Simulation summary

1. Ga3Sc5 in P63/mcm: PBEsol total magnetic moment per atom 0.0 μB/atom
2. Tl4HgI6 (tetrathallium mercury hexaiodide) in P4/mnc: r2SCAN+rVV10 E_form -0.6 eV per atom
3. TaHgS2 in P63/mmc: r2SCAN+rVV10, from the optical spectrum intraband plasma energy ħω_p 3.88 eV
4. AgInS2 in R-3m: r2SCAN me* 0.36 m₀